{"compound": "gaseous SeBr4⁻", "system": "doublet, anion of: selenium tetrabromide", "method": "ωB97X-D3(BJ)", "shortest Se–Br bond length (central atom to ligand) [Å]": 2.474, "longest Se–Br distance from the central atom to a ligand [Å]": 2.502, "smallest Br–Se–Br bond angle [degrees]": 89, "maximum Br-Se-Br angle [degrees]": 167}
{"compound": "gaseous SeBr3", "system": "name: selenium tribromide", "method": "ωB97X-D3(BJ)", "shortest Se–Br bond length (central atom to ligand) [Å]": 2.278, "longest Se–Br distance from the central atom to a ligand [Å]": 2.429, "smallest Br–Se–Br bond angle [degrees]": 97, "maximum Br-Se-Br angle [degrees]": 142}